We ran PBE0-D4//rev-vdW-DF2 on bulk solid W(C6H6)2 (molecular crystal, space group Pa-3, 4 formula units per primitive cell, hypothetical packing copied from the Cr analogue) (remark: the same calculation in rev-vdW-DF2 missed its lab check on differences between like compounds; melting and decomposition are ignored; this method overstates metal-organics' vapor pressures, on average over tenfold; the crystal wasn't fully relaxed) and found that its log10(p_vap/Pa) at 25 °C is -0.7, its log10(p_vap/Pa) at 100 °C is 2.3, its log10(p_vap/Pa) at 150 °C is 3.7, its log10(p_vap/Pa) at 200 °C is 4.7 and its sublimation temperature at 1 Torr vapor pressure is 368 K.

When solid Ni(C6H9O2)2 (C6H9O2 has SMILES CC(=O)C(C)=C(C)[O-]) (molecular crystal, space group P-1, 1 formula unit per primitive cell) is calculated with r²SCAN-D4//rev-vdW-DF2 (remark: the same calculation in rev-vdW-DF2 missed its lab check on differences between like compounds; melting and decomposition are ignored; this method overstates metal-organics' vapor pressures, on average over tenfold; a free molecule has an imaginary mode), the log10(p_vap/Pa) at 25 °C is -5.1, the log10(p_vap/Pa) at 125 °C is 0.5, the log10(p_vap/Pa) at 175 °C is 2.4, the log10(p_vap/Pa) at 225 °C is 3.9 and the sublimation temperature at 1 Torr vapor pressure is 440 K.

We ran r²SCAN+rVV10//rev-vdW-DF2 on solid Al(C2H6Te)Cl3 (C2H6Te has SMILES C[Te]C) (molecular crystal, space group Pbcm, 4 formula units per primitive cell) (remark: the same calculation in rev-vdW-DF2 missed its lab check on differences between like compounds; melting and decomposition are ignored) and found that its log10(p_vap/Pa) at 25 °C is -1.2, its log10(p_vap/Pa) at 50 °C is 0.1, its log10(p_vap/Pa) at 100 °C is 2.2, its log10(p_vap/Pa) at 150 °C is 3.9 and its sublimation temperature at 1 Torr vapor pressure is 370 K.

When solid Sn(tBu)Cl3 (molecular crystal, space group P21/m, 2 formula units per primitive cell) is calculated with PBE0-D4//rev-vdW-DF2 (remark: the same calculation in rev-vdW-DF2 missed its lab check on differences between like compounds; melting and decomposition are ignored; this method overstates metal-organics' vapor pressures, on average over tenfold), the log10(p_vap/Pa) at 25 °C is 2.0, the log10(p_vap/Pa) at 75 °C is 3.9, the log10(p_vap/Pa) at 125 °C is 5.3 and the sublimation temperature at 1 Torr vapor pressure is 300 K.

We ran PBE0-D4//rev-vdW-DF2 on solid Co(cod)(C5H5) (molecular crystal, space group P21/c, 4 formula units per primitive cell) (remark: the same calculation in rev-vdW-DF2 missed its lab check on differences between like compounds; melting and decomposition are ignored; this method overstates metal-organics' vapor pressures, on average over tenfold; a very soft mode may overstate the entropy and pressure) and found that its log10(p_vap/Pa) at 25 °C is 1.2, its log10(p_vap/Pa) at 50 °C is 2.4, its log10(p_vap/Pa) at 100 °C is 4.2, its log10(p_vap/Pa) at 150 °C is 5.5 and its sublimation temperature at 1 Torr vapor pressure is 318 K.

We ran r²SCAN-D4//rev-vdW-DF2 on solid Zn2(C8H18NO)2(Et)2 (C8H18NO has SMILES CC(CC(C)(C)[O-])N(C)C) (molecular crystal, space group P-1, 1 formula unit per primitive cell) (remark: the same calculation in rev-vdW-DF2 missed its lab check on differences between like compounds; melting and decomposition are ignored; this method overstates metal-organics' vapor pressures, on average over tenfold) and found that its log10(p_vap/Pa) at 25 °C is -3.3, its log10(p_vap/Pa) at 125 °C is 2.1, its log10(p_vap/Pa) at 175 °C is 3.8, its log10(p_vap/Pa) at 225 °C is 5.2 and its sublimation temperature at 1 Torr vapor pressure is 399 K.

When solid Ir(C6H10)(C5H5) (C6H10 has SMILES C=C(C)C(=C)C) (molecular crystal, space group P21/c, 4 formula units per primitive cell, hypothetical packing copied from the Co analogue) is calculated with r²SCAN-D4//rev-vdW-DF2 (remark: the same calculation in rev-vdW-DF2 missed its lab check on differences between like compounds; melting and decomposition are ignored; this method overstates metal-organics' vapor pressures, on average over tenfold), the log10(p_vap/Pa) at 25 °C is 1.3, the log10(p_vap/Pa) at 75 °C is 3.3, the log10(p_vap/Pa) at 125 °C is 4.8 and the sublimation temperature at 1 Torr vapor pressure is 317 K.

When solid B3N3H12 (SMILES [BH2-]1[NH2+][BH2-][NH2+][BH2-][NH2+]1) (molecular crystal, space group Pbcm, 4 formula units per primitive cell) is calculated with rev-vdW-DF2 (remark: this method missed its lab check on differences between like compounds; melting and decomposition are ignored; this functional's sublimation energies depend on the pseudopotentials), the log10(p_vap/Pa) at 25 °C is -6.0, the log10(p_vap/Pa) at 175 °C is 0.9, the log10(p_vap/Pa) at 225 °C is 2.3, the log10(p_vap/Pa) at 275 °C is 3.4 and the sublimation temperature at 1 Torr vapor pressure is 491 K.

We ran r²SCAN+rVV10//rev-vdW-DF2 on solid InBr3 (layered structure, space group C2/m, 2 formula units per primitive cell) (remark: the same calculation in rev-vdW-DF2 missed its lab check on differences between like compounds; melting and decomposition are ignored; the volume may be wrong, to judge by measurements) and found that its log10(p_vap/Pa) at 25 °C is -11.0, its log10(p_vap/Pa) at 200 °C is -1.3, its log10(p_vap/Pa) at 250 °C is 0.3, its log10(p_vap/Pa) at 300 °C is 1.7 and its sublimation temperature at 1 Torr vapor pressure is 590 K.

When bulk solid W(C6H6)(CO)3 (molecular crystal, space group P21/m, 2 formula units per primitive cell) is calculated with r²SCAN-D4//rev-vdW-DF2 (remark: the same calculation in rev-vdW-DF2 missed its lab check on differences between like compounds; melting and decomposition are ignored; this method overstates metal-organics' vapor pressures, on average over tenfold; a very soft mode may overstate the entropy and pressure), the log10(p_vap/Pa) at 25 °C is -2.8, the log10(p_vap/Pa) at 100 °C is 0.8, the log10(p_vap/Pa) at 150 °C is 2.5, the log10(p_vap/Pa) at 200 °C is 3.8 and the sublimation temperature at 1 Torr vapor pressure is 410 K.

We ran r²SCAN-D4//rev-vdW-DF2 on solid Zr2(NMe2)8 (molecular crystal, space group C2/c, 2 formula units per primitive cell, hypothetical packing copied from the Hf analogue) (remark: the same calculation in rev-vdW-DF2 missed its lab check on differences between like compounds; melting and decomposition are ignored; this method overstates metal-organics' vapor pressures, on average over tenfold; a very soft mode may overstate the entropy and pressure) and found that its log10(p_vap/Pa) at -25 °C is 0.5, its log10(p_vap/Pa) at 25 °C is 3.8, its log10(p_vap/Pa) at 75 °C is 6.1 and its sublimation temperature at 1 Torr vapor pressure is 271 K.

When bulk solid Mo(C6H6)(CO)3 (molecular crystal, space group P21/m, 2 formula units per primitive cell) is calculated with r²SCAN+rVV10//rev-vdW-DF2 (remark: the same calculation in rev-vdW-DF2 missed its lab check on differences between like compounds; melting and decomposition are ignored; a very soft mode may overstate the entropy and pressure), the log10(p_vap/Pa) at 25 °C is -4.3, the log10(p_vap/Pa) at 75 °C is -1.5, the log10(p_vap/Pa) at 125 °C is 0.6, the log10(p_vap/Pa) at 175 °C is 2.3 and the sublimation temperature at 1 Torr vapor pressure is 444 K.

We ran PBE0-D4//rev-vdW-DF2 on solid Ga2(C7H13N2)2(Me)4 (C7H13N2 has SMILES CC(C)[N-]C1=NCCC1) (molecular crystal, space group P21/c, 2 formula units per primitive cell, hypothetical packing copied from the Al analogue) (remark: the same calculation in rev-vdW-DF2 missed its lab check on differences between like compounds; melting and decomposition are ignored; this method overstates metal-organics' vapor pressures, on average over tenfold) and found that its log10(p_vap/Pa) at 25 °C is -0.6, its log10(p_vap/Pa) at 75 °C is 2.2, its log10(p_vap/Pa) at 125 °C is 4.2 and its sublimation temperature at 1 Torr vapor pressure is 347 K.

When bulk solid CdCl2 (layered structure, space group R-3m, 1 formula unit per primitive cell) is calculated with PBE0-D4//rev-vdW-DF2 (remark: the same calculation in rev-vdW-DF2 missed its lab check on differences between like compounds; melting and decomposition are ignored), the log10(p_vap/Pa) at 25 °C is -16.7, the log10(p_vap/Pa) at 400 °C is 0.1, the log10(p_vap/Pa) at 450 °C is 1.0, the log10(p_vap/Pa) at 500 °C is 1.8 and the sublimation temperature at 1 Torr vapor pressure is 795 K.

When solid Sc(hfac)3 (molecular crystal, space group P-3, 6 formula units per primitive cell, hypothetical packing copied from the Mo analogue) is calculated with rev-vdW-DF2 (remark: this method missed its lab check on differences between like compounds; melting and decomposition are ignored; this method overstates metal-organics' vapor pressures, on average over tenfold; a very soft mode may overstate the entropy and pressure; this functional's sublimation energies depend on the pseudopotentials), the log10(p_vap/Pa) at 0 °C is -0.7, the log10(p_vap/Pa) at 25 °C is 1.2, the log10(p_vap/Pa) at 50 °C is 2.9, the log10(p_vap/Pa) at 100 °C is 5.5 and the sublimation temperature at 1 Torr vapor pressure is 311 K.

When solid Ga2(C2H7N2)2H4 (C2H7N2 has SMILES CN(C)[NH-]) (molecular crystal, space group Cc, 2 formula units per primitive cell) is calculated with r²SCAN-D4//rev-vdW-DF2 (remark: the same calculation in rev-vdW-DF2 missed its lab check on differences between like compounds; melting and decomposition are ignored; this method overstates metal-organics' vapor pressures, on average over tenfold), the log10(p_vap/Pa) at 25 °C is -0.2, the log10(p_vap/Pa) at 75 °C is 2.1, the log10(p_vap/Pa) at 125 °C is 3.8 and the sublimation temperature at 1 Torr vapor pressure is 349 K.

When solid Al2(OSiMe3)2Cl4 (molecular crystal, space group P21/c, 2 formula units per primitive cell) is calculated with r²SCAN-D4//rev-vdW-DF2 (remark: the same calculation in rev-vdW-DF2 missed its lab check on differences between like compounds; melting and decomposition are ignored; this method overstates metal-organics' vapor pressures, on average over tenfold), the log10(p_vap/Pa) at 25 °C is 1.0, the log10(p_vap/Pa) at 50 °C is 2.3, the log10(p_vap/Pa) at 100 °C is 4.3, the log10(p_vap/Pa) at 150 °C is 5.8 and the sublimation temperature at 1 Torr vapor pressure is 319 K.

We ran r²SCAN-D4//rev-vdW-DF2 on solid Sb4O6 (SMILES [O]1[Sb]2[O][Sb]3[O][Sb]1[O][Sb]([O]2)[O]3) (molecular crystal, space group Fd-3m, 2 formula units per primitive cell) (remark: the same calculation in rev-vdW-DF2 missed its lab check on differences between like compounds; melting and decomposition are ignored) and found that its log10(p_vap/Pa) at 25 °C is -21.9, its log10(p_vap/Pa) at 550 °C is 1.5, its log10(p_vap/Pa) at 600 °C is 2.3, its log10(p_vap/Pa) at 650 °C is 2.9 and its sublimation temperature at 1 Torr vapor pressure is 864 K.

When solid Ni(C6H14PSe2)2 (C6H14PSe2 has SMILES CC(C)P(=[Se])([Se-])C(C)C) (molecular crystal, space group P21/c, 2 formula units per primitive cell) is calculated with PBE0-D4//rev-vdW-DF2 (remark: the same calculation in rev-vdW-DF2 missed its lab check on differences between like compounds; melting and decomposition are ignored; this method overstates metal-organics' vapor pressures, on average over tenfold; a very soft mode may overstate the entropy and pressure), the log10(p_vap/Pa) at 25 °C is -8.5, the log10(p_vap/Pa) at 200 °C is 1.6, the log10(p_vap/Pa) at 250 °C is 3.3, the log10(p_vap/Pa) at 300 °C is 4.6 and the sublimation temperature at 1 Torr vapor pressure is 487 K.

When solid C8H12Si (SMILES C=C[Si](C=C)(C=C)C=C) (molecular crystal, space group Pbca, 8 formula units per primitive cell) is calculated with r²SCAN+rVV10//rev-vdW-DF2 (remark: the same calculation in rev-vdW-DF2 missed its lab check on differences between like compounds; melting and decomposition are ignored), the log10(p_vap/Pa) at -75 °C is -1.7, the log10(p_vap/Pa) at -25 °C is 1.8, the log10(p_vap/Pa) at 25 °C is 4.2 and the sublimation temperature at 1 Torr vapor pressure is 253 K.

When solid Zr(C7H7)(C5H5) (C7H7 has SMILES C1=CC=C[CH-]C=C1) (molecular crystal, space group Pnma, 4 formula units per primitive cell) is calculated with r²SCAN-D4//rev-vdW-DF2 (remark: the same calculation in rev-vdW-DF2 missed its lab check on differences between like compounds; melting and decomposition are ignored; this method overstates metal-organics' vapor pressures, on average over tenfold; a very soft mode may overstate the entropy and pressure), the log10(p_vap/Pa) at 25 °C is -0.5, the log10(p_vap/Pa) at 75 °C is 1.7, the log10(p_vap/Pa) at 125 °C is 3.4, the log10(p_vap/Pa) at 175 °C is 4.7 and the sublimation temperature at 1 Torr vapor pressure is 359 K.

We ran PBE0-D4//rev-vdW-DF2 on solid In(C9H11F6N2O)(Me)2 (C9H11F6N2O has SMILES CN(C)CCN=C(C=C([O-])C(F)(F)F)C(F)(F)F) (molecular crystal, space group P21/c, 4 formula units per primitive cell, an ordered model of a disordered crystal) (remark: the same calculation in rev-vdW-DF2 missed its lab check on differences between like compounds; melting and decomposition are ignored; this method overstates metal-organics' vapor pressures, on average over tenfold) and found that its log10(p_vap/Pa) at 25 °C is 1.3, its log10(p_vap/Pa) at 50 °C is 2.5, its log10(p_vap/Pa) at 100 °C is 4.5, its log10(p_vap/Pa) at 150 °C is 5.9 and its sublimation temperature at 1 Torr vapor pressure is 315 K.

When solid Mo(C8H10)(CO)3 (C8H10 has SMILES Cc1cccc(C)c1) (molecular crystal, space group P21/m, 2 formula units per primitive cell, hypothetical packing copied from the Cr analogue) is calculated with rev-vdW-DF2 (remark: this method missed its lab check on differences between like compounds; melting and decomposition are ignored; this method overstates metal-organics' vapor pressures, on average over tenfold; this functional's sublimation energies depend on the pseudopotentials), the log10(p_vap/Pa) at 25 °C is -2.4, the log10(p_vap/Pa) at 75 °C is 0.2, the log10(p_vap/Pa) at 125 °C is 2.2, the log10(p_vap/Pa) at 175 °C is 3.7 and the sublimation temperature at 1 Torr vapor pressure is 397 K.

We ran PBE0-D4//rev-vdW-DF2 on solid C4H9F3Ge (SMILES [CH3][Ge]([CH3])([CH3])[C](F)(F)F) (molecular crystal, space group P21/m, 2 formula units per primitive cell, hypothetical packing copied from the Si analogue) (remark: the same calculation in rev-vdW-DF2 missed its lab check on differences between like compounds; melting and decomposition are ignored) and found that its log10(p_vap/Pa) at -100 °C is 0.3, its log10(p_vap/Pa) at -50 °C is 3.4, its log10(p_vap/Pa) at 0 °C is 5.3, its log10(p_vap/Pa) at 25 °C is 6.1 and its sublimation temperature at 1 Torr vapor pressure is 199 K.

When solid Nb(C2H6Se)Cl5 (C2H6Se has SMILES C[Se]C) (molecular crystal, space group Cmc21, 2 formula units per primitive cell) is calculated with r²SCAN+rVV10//rev-vdW-DF2 (remark: the same calculation in rev-vdW-DF2 missed its lab check on differences between like compounds; melting and decomposition are ignored), the log10(p_vap/Pa) at 25 °C is -1.5, the log10(p_vap/Pa) at 50 °C is -0.2, the log10(p_vap/Pa) at 100 °C is 1.9, the log10(p_vap/Pa) at 150 °C is 3.4 and the sublimation temperature at 1 Torr vapor pressure is 381 K.

When solid Al(C4H11N)(Me)Cl2 (C4H11N has SMILES CC(C)(C)N) (molecular crystal, space group P212121, 4 formula units per primitive cell) is calculated with PBE0-D4//rev-vdW-DF2 (remark: the same calculation in rev-vdW-DF2 missed its lab check on differences between like compounds; melting and decomposition are ignored; this method overstates metal-organics' vapor pressures, on average over tenfold), the log10(p_vap/Pa) at 25 °C is -1.6, the log10(p_vap/Pa) at 100 °C is 1.9, the log10(p_vap/Pa) at 150 °C is 3.5, the log10(p_vap/Pa) at 200 °C is 4.8 and the sublimation temperature at 1 Torr vapor pressure is 380 K.

We ran r²SCAN+rVV10//rev-vdW-DF2 on bulk solid Fe2(CO)6(S2) (molecular crystal, space group P-1, 2 formula units per primitive cell) (remark: the same calculation in rev-vdW-DF2 missed its lab check on differences between like compounds; melting and decomposition are ignored) and found that its log10(p_vap/Pa) at -25 °C is -3.4, its log10(p_vap/Pa) at 25 °C is -0.1, its log10(p_vap/Pa) at 75 °C is 2.3 and its sublimation temperature at 1 Torr vapor pressure is 345 K.

When solid Zn(C11H22N2OPS)2 (C11H22N2OPS has SMILES CC(C)P([S-])(=NC(=O)N1CCCC1)C(C)C) (molecular crystal, space group P-1, 2 formula units per primitive cell) is calculated with rev-vdW-DF2 (remark: this method missed its lab check on differences between like compounds; melting and decomposition are ignored; this method overstates metal-organics' vapor pressures, on average over tenfold; a very soft mode may overstate the entropy and pressure; this functional's sublimation energies depend on the pseudopotentials), the log10(p_vap/Pa) at 25 °C is -13.3, the log10(p_vap/Pa) at 200 °C is -0.3, the log10(p_vap/Pa) at 250 °C is 1.8, the log10(p_vap/Pa) at 300 °C is 3.5 and the sublimation temperature at 1 Torr vapor pressure is 533 K.

When bulk solid Nb2Cl10 (molecular crystal, space group P21/c, 2 formula units per primitive cell) is calculated with r²SCAN-D4//rev-vdW-DF2 (remark: the same calculation in rev-vdW-DF2 missed its lab check on differences between like compounds; melting and decomposition are ignored), the log10(p_vap/Pa) at 0 °C is 2.0, the log10(p_vap/Pa) at 25 °C is 3.1, the log10(p_vap/Pa) at 50 °C is 4.0, the log10(p_vap/Pa) at 100 °C is 5.4 and the sublimation temperature at 1 Torr vapor pressure is 275 K.

When solid Si8H8O12 (SMILES O1[SiH]2O[SiH]3O[SiH]4O[SiH]1O[SiH]1O[SiH](O2)O[SiH](O3)O[SiH](O4)O1) (molecular crystal, space group R-3, 1 formula unit per primitive cell) is calculated with r²SCAN+rVV10//rev-vdW-DF2 (remark: the same calculation in rev-vdW-DF2 missed its lab check on differences between like compounds; melting and decomposition are ignored), the log10(p_vap/Pa) at 25 °C is -5.4, the log10(p_vap/Pa) at 125 °C is -0.2, the log10(p_vap/Pa) at 175 °C is 1.5, the log10(p_vap/Pa) at 225 °C is 2.9 and the sublimation temperature at 1 Torr vapor pressure is 468 K.

When solid Ga(thf)Cl3 (molecular crystal, space group P21/m, 2 formula units per primitive cell) is calculated with r²SCAN-D4//rev-vdW-DF2 (remark: the same calculation in rev-vdW-DF2 missed its lab check on differences between like compounds; melting and decomposition are ignored; this method overstates metal-organics' vapor pressures, on average over tenfold), the log10(p_vap/Pa) at 25 °C is 0.4, the log10(p_vap/Pa) at 50 °C is 1.5, the log10(p_vap/Pa) at 100 °C is 3.3, the log10(p_vap/Pa) at 150 °C is 4.7 and the sublimation temperature at 1 Torr vapor pressure is 338 K.

We ran rev-vdW-DF2 on bulk solid Al(NH3)Cl3 (molecular crystal, space group Pbca, 8 formula units per primitive cell) (remark: this method missed its lab check on differences between like compounds; melting and decomposition are ignored; this functional's sublimation energies depend on the pseudopotentials) and found that its log10(p_vap/Pa) at 25 °C is -4.1, its log10(p_vap/Pa) at 125 °C is 0.5, its log10(p_vap/Pa) at 175 °C is 2.1, its log10(p_vap/Pa) at 225 °C is 3.3 and its sublimation temperature at 1 Torr vapor pressure is 450 K.